Calculated properties

formula	symmetry	system	method	remark	strain perpendicular to the (001) plane [%]
Hf4NbC4	I4/m	-1% biaxial strain in the (001) plane	r²SCAN	-	0.682
Ca2SnPbAsP	P4mm	+3% biaxial strain in the (001) plane	r²SCAN	-	-1.142
tetragonal Ti6ZnSn	P4/mmm	+1.5% biaxial strain in the (001) plane	r²SCAN	-	-1.658
tetragonal Ag2CoSiTe4	I-42m	+0.8% biaxial strain in the (001) plane	r²SCAN	-	-0.968
Nb2Mo2AgCu3	P4mm	+0.8% biaxial strain in the (001) plane	r²SCAN	-	-0.643
tetragonal Rh6CuNiAl4	I4/mmm	-2.4% biaxial strain in the (001) plane	GGA-PBEsol	-	3.055
tetragonal MgSc2Fe	P4/mmm	-2% biaxial strain in the (001) plane	r²SCAN	-	2.241
tetragonal ScTa2Ga4	I4/mmm	+0.75% biaxial strain in the (001) plane	r²SCAN	-	-0.387
tetragonal Ga2Al4P3Sb3	P-4m2	-1.2% biaxial strain in the (001) plane	HSE	-	1.097
tetragonal Mn4Co2GaSi	P-4m2	+1.2% biaxial strain in the (001) plane	GGA-PBEsol	doubtful	-1.321
Co5AlCu	I4mm	-0.8% biaxial strain in the (001) plane	GGA-PBEsol	-	1.276
tetragonal Cu2CdGeTe4	I-42m	+1.2% biaxial strain in the (001) plane	r²SCAN	-	-1.451
tetragonal Ti2MnIr2PdAl2	P-4m2	+0.8% biaxial strain in the (001) plane	r²SCAN	-	-0.998
tetragonal Mg5NiIn	P4/mmm	-1.5% biaxial strain in the (001) plane	r²SCAN	-	2.279
tetragonal UMn2Ge2	I4/mmm	+2.4% biaxial strain in the (001) plane	GGA-PBEsol	-	-2.485